Computed values

Compound, Space group, Method, Remark, Result
GaSnInF6, P3, rVV10, -, mh* (harmonic average over directions) 2.046 mₑ; Hill-averaged shear modulus GH 10.92 GPa; Young's modulus (Voigt–Reuss–Hill average) 28.05 GPa; elastic stiffness constant C11 53.79 GPa; elastic stiffness constant C12 34.70 GPa
NbGaF6, Fm-3m, vdW-DF, -, mh* (harmonic average over directions) 0.955 mₑ
WLu2O6, I-42m, TASK, doubtful, mh* (harmonic average over directions) 2.053 mₑ
InGa6P7, R3m, PBEsol, -, mh* (harmonic average over directions) 0.297 mₑ; Hill-averaged shear modulus GH 48.56 GPa; Young's modulus (Voigt–Reuss–Hill average) 121.5 GPa; elastic stiffness constant C11 153.2 GPa; elastic stiffness constant C12 48.16 GPa
MnRb2Cl5Br, I4mm, r2SCAN+rVV10, doubtful, mh* (harmonic average over directions) 1.163 mₑ
Al2InSc2N5, C2/m, r²SCAN, -, mh* (harmonic average over directions) 0.609 mₑ
Al3PO7, R3m, LDA, -, mh* (harmonic average over directions) 2.627 mₑ
Al2BiLaO6, R3, HLE17, doubtful, mh* (harmonic average over directions) 3.190 mₑ
ZrTeS4, C2/m, r2SCAN+D3(BJ), -, mh* (harmonic average over directions) 0.264 mₑ
SnAlNaTe3Se, P1, PBEsol, -, mh* (harmonic average over directions) 0.999 mₑ; Hill-averaged shear modulus GH 6.40 GPa; Young's modulus (Voigt–Reuss–Hill average) 16.85 GPa; ω_max(Γ) of the simulation cell 354.4 cm^-1; mixing energy relative to NaAlSnSe4 and NaAlSnTe4 in the I-4 structure 1.114 meV per atom; ν (Hill average) 0.316
AlNaCs2Br6, Fm-3m, HSE06, doubtful, mh* (harmonic average over directions) 1.334 mₑ
Al3In2Sc2N7, R3m, r²SCAN, -, mh* (harmonic average over directions) 0.646 mₑ